Computed values

DyNbO4 (C2/c), at 600 K by r2SCAN meta-GGA → phonon frequency below which 50% of the heat is carried 72 cm-1, phonon frequency below which 90% of the heat is carried 384 cm-1
SrWON2 (Pca21), at a temperature of 300 K by r2SCAN meta-GGA → phonon frequency below which 50% of the heat is carried 73 cm-1, phonon frequency below which 90% of the heat is carried 337 cm-1
Ca2RhTiO6 (P21/c), at a temperature of 600 K by r2SCAN meta-GGA → phonon frequency below which 50% of the heat is carried 83 cm-1, phonon frequency below which 90% of the heat is carried 203 cm-1
AgZn2AlS4 (I-42m), at a temperature of 300 K by r2SCAN meta-GGA → phonon frequency below which 50% of the heat is carried 31 cm-1, phonon frequency below which 90% of the heat is carried 104 cm-1